Computed values

Within MACE-MPA-0 (machine-learned potential), Ga1 In1 N7 Sc5 (space group R3m) is found to have an incompressibility of 190 GPa.
Within AM05, Al12 V1 (space group Im-3) is found to have a DOS near EF (about ±0.4 eV) of 0.526 states/eV per atom.